Calculated properties

Q: What does DFT-r2SCAN give for SnCdPb₂Te₄ in Cccm, No. 66?
A: The longest Sn–X distance (X = first-shell neighbor) is 3.190 Å.

Task: estimate the DFT-PBEsol result for Sn₂Cu₃Co₃ in Pmmm, No. 47 (uniaxially strained by +2% along [010]).
Answer: longest Sn–X distance (X = first-shell neighbor) 2.692 Å and average transverse strain -0.681 %

Q: What does DFT-r2SCAN give for Sn₅CdTe₆ in C2/m, No. 12 ((001) in-plane biaxial strain of +2%)?
A: The longest Sn–X distance (X = first-shell neighbor) is 3.247 Å and the ε⊥ (normal to the (001) plane) is -2.084 %.

Task: estimate the HSE06+D3 result for Sn2PtS6 in C2/m (-1.5% biaxial strain in the (001) plane).
Answer: longest Sn–X distance (X = first-shell neighbor) 2.552 Å and ε⊥ (normal to the (001) plane) 1.242 %

Q: What does DFT-HSE06 give for SnSr₃Te₄ in Pmm2, No. 25 (uniaxially strained by +2% along [001])?
A: The longest Sn–X distance (X = first-shell neighbor) is 3.645 Å and the average transverse strain is -0.511 %.

Q: What does DFT-r2SCAN give for Au2CuSn4 in C2/m (at 2 GPa)?
A: The longest Sn–X distance (X = first-shell neighbor) is 3.335 Å and the relative volume change is -2.496 %.

Q: What does DFT-r2SCAN give for SnNb₂Ca₂Ge in Cmcm, No. 63 (uniaxially strained by +0.5% along [010])?
A: The longest Sn–X distance (X = first-shell neighbor) is 3.387 Å and the average transverse strain is -0.098 %.

Q: What does DFT-PBEsol give for Ir3Sn4 in C2/m (-3.6% uniaxial strain along [100])?
A: The longest Sn–X distance (X = first-shell neighbor) is 2.961 Å and the average transverse strain is 1.191 %.

Q: What does DFT-HSE06 give for alpha-PbO2-type tin dioxide in Pbcn, No. 60 (uniaxially strained by -1.2% along [001])?
A: The longest Sn–X distance (X = first-shell neighbor) is 2.110 Å and the average transverse strain is 0.390 %.

Task: estimate the r2SCAN+rVV10 result for SnPSe in Pnna, No. 52 ((001) in-plane biaxial strain of -3%).
Answer: longest Sn–X distance (X = first-shell neighbor) 2.562 Å and ε⊥ (normal to the (001) plane) 3.372 %

Q: What does DFT-r2SCAN give for SnGeSe₂ in C2/m, No. 12 (uniaxially strained by -2% along [0001])?
A: The longest Sn–X distance (X = first-shell neighbor) is 2.969 Å and the average transverse strain is 0.656 %.

Task: estimate the DFT-PBEsol result for Sn₂Co₄LuLa₃ in Amm2, No. 38 (under 4.5 GPa).
Answer: longest Sn–X distance (X = first-shell neighbor) 3.296 Å and relative volume change -4.881 %